DFT results

crystal  space group  system  method  remark  result
HfO2  Pca21  Al on Hf's site next to N on O's site, in its lowest form at each charge  DFT-HSE06  the supercell may bias an open shell's anisotropy; not checked against measurements  biaxial strain coefficient of the formation energy ((001) plane, tensile strain positive) in charge state +3, Fermi energy at the valence-band maximum -78 meV/%; dE_f/dε (uniaxial stress ∥ [100], tensile ε > 0, q = +3, EF = E_VBM) -61 meV/%
β-Si3N4  No. 176  C–vacancy complex (C_Si–V_N), lowest-energy structure taken separately for each charge  DD-r2SCAN  the supercell may bias an open shell's anisotropy; not checked against measurements  slope of the defect formation energy versus biaxial strain in the (001) plane (tensile positive) for charge state 0 178 meV/%; minimum ∂E_form/∂ε over orientations, uniaxial tension along [100] with lateral relaxation, charge state 0 -56 meV/%; strain derivative of the defect formation energy for uniaxial stress along [100] (tensile strain positive), charge state 0, maximum over defect orientations 219 meV/%
corundum (Al2O3)  -  Sb replacing Al, lowest-energy structure taken separately for each charge  DFT-HSE06  the supercell may bias an open shell's anisotropy; not checked against measurements  biaxial strain coefficient of the formation energy ((001) plane, tensile strain positive) in charge state -1, Fermi energy at the valence-band maximum -653 meV/%; dE_f/dε (uniaxial stress ∥ [100], tensile ε > 0, q = -1, EF = E_VBM) -229 meV/%
bixbyite Y2O3  -  N–vacancy complex (N_O–V_O), lowest-energy structure taken separately for each charge  DFT-HSE06  the supercell may bias an open shell's anisotropy; not checked against measurements  minimum dE_f/dε over defect orientations for biaxial tensile strain in the (001) plane, charge state 0 -42 meV/%; upper bound over defect orientations of the formation energy change per unit tensile biaxial strain in the (001) plane, defect charge 0 -26 meV/%; minimum ∂E_form/∂ε over orientations, uniaxial tension along [110] with lateral relaxation, charge state 0 -35 meV/%; strain derivative of the defect formation energy for uniaxial stress along [110] (tensile strain positive), charge state 0, maximum over defect orientations 5 meV/%
InGaZnO4  No. 10  native O interstitial, ordered cations, ground-state configuration in each charge state  DD-r2SCAN  the supercell may bias an open shell's anisotropy; not checked against measurements  biaxial strain coefficient of the formation energy ((001) plane, tensile strain positive) in charge state +1, Fermi energy at the valence-band maximum 77 meV/%; dE_f/dε (uniaxial stress ∥ [100], tensile ε > 0, q = +1, EF = E_VBM) -4 meV/%
monoclinic Ga2O3  -  Li–vacancy complex (Li_Ga–V_O), lowest-energy structure taken separately for each charge  DFT-r2SCAN  the supercell may bias an open shell's anisotropy; not checked against measurements  biaxial strain coefficient of the formation energy ((001) plane, tensile strain positive) in charge state +1, Fermi energy at the valence-band maximum -73 meV/%; dE_f/dε (uniaxial stress ∥ [100], tensile ε > 0, q = +1, EF = E_VBM) -1 meV/%
anatase TiO2  -  Fe replacing Ti, lowest-energy structure taken separately for each charge  DD-r2SCAN  the supercell may bias an open shell's anisotropy; not checked against measurements  slope of the defect formation energy versus biaxial strain in the (001) plane (tensile positive) for charge state 0 -58 meV/%; strain derivative of the defect formation energy under uniaxial tension along [100], charge state 0 -23 meV/%
A-type La2O3  -  Al–vacancy complex (Al_La–V_La), lowest-energy structure taken separately for each charge  DFT-HSE06  not checked against measurements  biaxial strain coefficient of the formation energy ((001) plane, tensile strain positive) in charge state -3, Fermi energy at the valence-band maximum 121 meV/%; dE_f/dε for uniaxial stress ∥ [100] (ε > 0 in tension, q = -3, EF = E_VBM, min. over orientations) -1 meV/%; maximum strain derivative of the defect formation energy over orientations, uniaxial tension along [100], charge state -3, Fermi level at the VBM 31 meV/%
rutile SnO2  No. 136  Y replacing Sn, lowest-energy structure taken separately for each charge  DFT-HSE06  the supercell may bias an open shell's anisotropy; not checked against measurements  slope of the defect formation energy versus biaxial strain in the (001) plane (tensile positive) for charge state 0 -147 meV/%; strain derivative of the defect formation energy under uniaxial tension along [100], charge state 0 -31 meV/%
alpha-quartz SiO2  No. 154  Cr replacing Si, lowest-energy structure taken separately for each charge  DD-r2SCAN  the supercell may bias an open shell's anisotropy; not checked against measurements  biaxial strain coefficient of the formation energy ((001) plane, tensile strain positive) in charge state +1, Fermi energy at the valence-band maximum 8 meV/%; dE_f/dε for uniaxial stress ∥ [100] (ε > 0 in tension, q = +1, EF = E_VBM, min. over orientations) 1 meV/%; maximum strain derivative of the defect formation energy over orientations, uniaxial tension along [100], charge state +1, Fermi level at the VBM 7 meV/%
MgO  -  Fe replacing Mg, lowest-energy structure taken separately for each charge  DFT-r2SCAN  the supercell may bias an open shell's anisotropy; not checked against measurements  biaxial strain coefficient of the formation energy ((001) plane, tensile strain positive) in charge state +1, Fermi energy at the valence-band maximum -10 meV/%; dE_f/dε (uniaxial stress ∥ [110], tensile ε > 0, q = +1, EF = E_VBM) -5 meV/%
monoclinic ZrO2  No. 14  Ru replacing Zr, lowest-energy structure taken separately for each charge  DFT-HSE06  the supercell may bias an open shell's anisotropy; not checked against measurements  biaxial strain coefficient of the formation energy ((001) plane, tensile strain positive) in charge state +1, Fermi energy at the valence-band maximum 171 meV/%; dE_f/dε (uniaxial stress ∥ [100], tensile ε > 0, q = +1, EF = E_VBM) 49 meV/%
argutite (GeO2)  -  Y replacing Ge, lowest-energy structure taken separately for each charge  DFT-HSE06  the supercell may bias an open shell's anisotropy; not checked against measurements  biaxial strain coefficient of the formation energy ((001) plane, tensile strain positive) in charge state +1, Fermi energy at the valence-band maximum -275 meV/%; dE_f/dε (uniaxial stress ∥ [100], tensile ε > 0, q = +1, EF = E_VBM) -76 meV/%
Si2N2O  Cmc21  Co on Si's site, in its lowest form at each charge  DFT-r2SCAN  the supercell may bias an open shell's anisotropy; not checked against measurements  slope of the defect formation energy versus biaxial strain in the (001) plane (tensile positive) for charge state 0 -101 meV/%; strain derivative of the defect formation energy under uniaxial tension along [100], charge state 0 -50 meV/%
bixbyite In2O3  Ia-3  interstitial N, in its lowest form at each charge  DFT-r2SCAN  the supercell may bias an open shell's anisotropy; not checked against measurements  biaxial strain coefficient of the defect formation energy ((001) plane, tensile positive), lowest value over all orientations, charge state +2, Fermi energy at the valence-band edge -228 meV/%; upper bound over defect orientations of the formation energy change per unit tensile biaxial strain in the (001) plane, charge +2, Fermi level at VBM -40 meV/%; dE_f/dε for uniaxial stress ∥ [110] (ε > 0 in tension, q = +2, EF = E_VBM, min. over orientations) -87 meV/%; maximum strain derivative of the defect formation energy over orientations, uniaxial tension along [110], charge state +2, Fermi level at the VBM 12 meV/%
ordered Hf0.5Zr0.5O2  No. 7  Al–N complex (Al_Zr–N_O), ordered phase of the alloy, minimum-energy defect configuration at each q  DD-r2SCAN  the supercell may bias an open shell's anisotropy; not checked against measurements  biaxial strain coefficient of the formation energy ((001) plane, tensile strain positive) in charge state -1, Fermi energy at the valence-band maximum 46 meV/%; dE_f/dε (uniaxial stress ∥ [100], tensile ε > 0, q = -1, EF = E_VBM) 6 meV/%
ZrSiO4  I41/amd  Y on Zr's site, in its lowest form at each charge  DFT-HSE06  the supercell may bias an open shell's anisotropy; not checked against measurements  slope of the defect formation energy versus biaxial strain in the (001) plane (tensile positive) for charge state 0 -139 meV/%; minimum ∂E_form/∂ε over orientations, uniaxial tension along [100] with lateral relaxation, charge state 0 -72 meV/%; strain derivative of the defect formation energy for uniaxial stress along [100] (tensile strain positive), charge state 0, maximum over defect orientations -61 meV/%